First-principles data

At the HSE06 ΔSCF on r2SCAN+rVV10 geometries level, a C atom (in C2H6N; bonded to 3 H and N; C-N 1.47 Å) of the adsorbed product of the step Hf(NMe2)4 → Hf(NMe2)3* + NMe2* on bare, unpassivated (10-10) AlN (surface coverage 1.08 nm⁻²) (remark: not checked against measurements; the product may have lower forms) shows a core-level C 1s binding-energy shift (relative to C bonded to 3 H and N in gaseous Hf(NMe2)4) of -1.07 eV.

According to ωB97M-V//PBE0-D3(BJ), the gas-phase reaction InMe3(C2H4) → InMe3 + C2H4 (remark: this method missed its lab check; a ligand is only loosely held) has a bond dissociation enthalpy at 298 K of 27.2 kJ/mol, a Gibbs energy of reaction at 298 K and 1 bar of -9 kJ/mol, a Gibbs energy of reaction at 500 K and 1 bar of -35 kJ/mol and a Gibbs energy of reaction at 700 K and 1 bar of -60 kJ/mol.